{"compound": "ZrO2(-111) (monoclinic, clean surface)", "system": "surface Zr atom (bonded to 6 O, and to I of the adsorbate; 1.3 Å below the adsorbate-free surface's top heavy atom) beside reacted HI (split into I (on Zr) and H (on O)), θ = 0.75 nm⁻²", "method": "r²SCAN ΔSCF on r²SCAN+rVV10 geometries", "remark": "its lab check passed, but had no case like this; its calibration, in a metal, may not carry over; other products may be lower; less sure for a transition metal in a compound", "Zr 3d5/2 binding energy (referenced to the vacuum level of the adsorbate-free surface, calibrated to one measured line) [eV]": 186.68}